Computed values

1. Lu<sub>2</sub>Ti<sub>4</sub>O<sub>11</sub> (C2/c), Mg<sub>Lu</sub>, optimal growth conditions for forming the defect: r2SCAN with HSE06 band edges (remark: further charges may be stable) formation energy (E<sub>F</sub> = E<sub>g</sub>/2) 0.80 eV
2. Cd2SeS (P-4m2), self-trapped hole: r2SCAN+rVV10 (remark: no self-trapped carrier was found) trapping energy E<sub>trap</sub> 0.00 eV